Calculated properties

| Formula | Space group | System | Theory | Remark | Result |
|---|---|---|---|---|---|
| RbNbCl6 | R-3m | Se substituting for Cl, 1 in 24 | r²SCAN | - | total spin moment m_s of the cell 1.001 μB; largest on-site spin moment 0.484 μB |
| Ba3SiO5 | I4/mcm | - | LDA | - | computed largest energy gap near the Fermi level 3.425 eV; computed electronic gap between occupied and empty levels 3.425 eV |
| Sn4Rh3 (11-20) | #166 | 10.2 Å film | PBEsol | - | DOS within ~0.2 eV of E_F 0.573 states/eV per atom |
| AuO | #88 | substitutional N impurity at the O site (NO), 1 in 16 | PBEsol | - | total spin moment m_s of the cell 1 μB; largest on-site spin moment 0.500 μB |
| Pd3Al | I4/mcm | - | r2SCAN-L | - | computed energy band gap 0.00 eV |
| rock-salt TiN | - | - | LAK | - | DOS within ~0.4 eV of E_F 0.404 states/eV per atom |
| RuBa3NaO6 | #167 | substitutional Cs impurity at the Ba site (CsBa), 1 in 12 | r2SCAN+rVV10 | not the ground state | computed largest energy gap near the Fermi level 1.025 eV; computed electronic gap between occupied and empty levels 0.000 eV |
| MoNiB2 | P21/m | (110) surface, 11.6 Å film | MACE-MPA-0 (machine-learned potential) | - | surface formation energy 2.77 J m-2 |
| NaPoSe2 (101) | #141 | 16.0 Å film | HSE06 | doubtful: it includes the strain energy of another functional's geometry | surface formation energy 0.16 J m-2 |
| 2H-WTe2 | - | substitutional Y impurity at the W site (YW), 1 in 8 | PBEsol | doubtful | total spin moment m_s of the cell 0.000 μB; largest on-site spin moment 0.000 μB |
| InAgPt6 | #123 | - | HSE06 | - | DOS within ~0.4 eV of E_F 0.652 states/eV per atom |
| GaPtCoTi (100) | #119 | 3.9 Å film | SCAN+rVV10 | - | work function 4.47 eV |